Within a mean-field microkinetic model on rev-vdW-DF2 (worse than guessing on published processes), thermal ALD of CuAl2 on Al-terminated θ-CuAl2(001) from Cu(hfac)(cod), then AlH3(N(CH3)3) (doses: 10 Pa for 2 s then 100 Pa for 10 s, with 5 s purges, cod: 1,5-cyclooctadiene, hfac: hexafluoroacetylacetonate) (remark: this model missed its lab check; the precursor already loosens a ligand as it lands; the model has no sink for the precursor's carbon, so any that stays limits growth; some by-products' volatility is assumed; saturation is unsure, as dense layers rebuild the surface; the cycles deposit an excess of the co-reactant's metal, with solid Al2O3 favoured; the co-reactant alone keeps depositing its own metal) is found to have a net Al growth per cycle (100 °C) of 5300 atoms/nm², a net Cu growth per cycle (100 °C) of 0.00 atoms/nm², a net Al growth per cycle (200 °C) of 1.2e+06 atoms/nm², a net Cu growth per cycle (200 °C) of 0.023 atoms/nm², a net Al growth per cycle (300 °C) of 7.6e+06 atoms/nm² and a net Cu growth per cycle (300 °C) of 0.038 atoms/nm². The Zn–Be complex (ZnGa–BeGa) in gallium nitride (spin magnetic moments of 0 and 1 μB in charge states 0 and -1, respectively) was studied in HSE (remark: one charge is never the lowest (negative U); one vibration describes it poorly; from an extrapolated curve; such barriers missed their lab check, and real ones can be far lower), where its classical capture barrier from the configuration-coordinate curves (electron capture at charge 0) equals 0.11 eV. A periodically ordered alloy containing 1 Si_In per 8 In lattice sites in indium phosphide (F-43m) (neutral In7SiP8 supercell, space group F-43m, uniaxial tension along [111], all other stress components relaxed) was studied in r²SCAN, where its transverse strain (perpendicular to the load and to [1-10], at 1% tensile strain) equals -0.3 %, its transverse strain (perpendicular to the load and to [1-10], at 2.5% tensile strain) equals -0.8 %, its transverse strain (perpendicular to the load and to [1-10], at 5% tensile strain) equals -1.4 %, its transverse strain (perpendicular to the load and to [1-10], at 7.5% tensile strain) equals -1.9 %, its transverse strain (perpendicular to the load and to [1-10], at 10% tensile strain) equals -2.4 % and its transverse strain (perpendicular to the load and to [1-10], at 12.5% tensile strain) equals -2.6 %. MoCl5 on the rutile SnO2 (110) surface, bare (coverage 0.78 per nm², reacted: split into MoCl3 (on O and Sn) and 2 × Cl (on Sn), 2 Mo-Cl bonds opened) was studied in RPBE-D3//r²SCAN+rVV10 (remark: not checked against measurements; depends on the slab's thickness; other products may be lower), where its reactive adsorption energy from the gas (negative if exothermic) equals -2.95 eV.